With DFT-r2SCAN, we obtain for Si substituting for Ta at the (10-11) twin boundary in WC-type TaN (substituting on the most compressed Ta site, one solute atom per 0.90 nm²) (remark: not checked against measurements) a segregation energy from substitutional solution in the TaN bulk (negative when the solute is bound) of -0.02 eV.